near-interfacial V_O in an amorphous Al2O3/In3GaZn2O8 bilayer, both layers amorphous, 2.2 Å from interface 1 on the amorphous Al2O3 side / TASK (remark: one site in one model; a metastable level in HSE06; the same calculation in HSE06 missed its lab check) / Fermi level above the amorphous In3GaZn2O8 VBM at which charge states +1 and 0 have equal formation energy: 1.90 eV
OH-terminated amorphous SiO2 (4.1 OH nm⁻²), reaction [CH3O3S]* + Hf(NMe2)4 → NMe2* + [CH3O3S]Hf(NMe2)3 (Hf(NMe2)4 = tetrakis(dimethylamido)hafnium) at a full inhibitor layer of methanesulfonic acid (bound by MeSO3H + OH* → CH3SO3* + H2O; 3.4 per nm²), 10 Pa gas pressure, 1.45 nm² cell / transition-state theory on ωB97M-V//r2SCAN+rVV10 (remark: not checked against measurements; an unconfirmed saddle; one patch of a glass that a learned potential made; the separated products may be too high; the slab has a lower form; with estimated vibrations) / log10 of the net rate per site in s⁻¹ at 150 °C, ignoring competing reactions: -1.4 / log10 of the net rate per site in s⁻¹ at 250 °C, ignoring competing reactions: -2.2 / log10 of the net rate per site in s⁻¹ at 350 °C, ignoring competing reactions: -2.6